Simulation summary

Compound  Case  Method  Remark  EKS − E_CBM for the filled defect level, q = 0 [eV]
V_O in amorphous In-Ga-Zn-O (In:Ga:Zn = 5:1:6 at. ratio)  site average  HSE06 (relaxed in HSE06)  a learned potential made the glass; probably too shallow; leaves out levels buried in the valence band, so may be too shallow; some of its traps are shallow in r2SCAN, and may ionise in a larger cell  -1.10